When neutral interstitial fluorine in stishovite (SiO2) (P42/mnm) (cell size N_atoms = 24) is calculated with DFT-PBE, the max. displacement of host atoms is 0.730 angstrom.
We ran DFT (LDA) on Ag2Al2Se3S (C2) and found that its atomic volume is 22 Å³ per atom.